Calculated properties

Compound, Space group, Case, Theory, Remark, Surface energy [J m-2]
FeSbTe, No. 14, "(001)-oriented surface, 11.7 Å thick film", PET-OMat-S (machine-learned potential), -, 0.68
Cd3MgSTe3, No. 160, "(11-20)-oriented surface, 11.2 Å thick film", HISS, doubtful: it includes the strain energy of another functional's geometry, 0.27
TaCoNi2, I-4m2, "(100) surface, 5.4 Å film", SevenNet-l3i5 (machine-learned potential), -, 2.16
Bi2InTi5, No. 140, "(100)-oriented surface, 10.6 Å thick film", GGA-PBEsol, -, 1.48